[r²SCAN] the coincidence interface of tetragonal MoSi2(110) with Ru(0001), matched at 7:19 surface cells, rotated by 4.2°, Ru strained by 1.6% and 1.3% (remark: an idealized interface): shortest Mo–Ru interatomic distance across the interface = 2.49 Å, shortest Si–Ru interatomic distance across the interface = 2.32 Å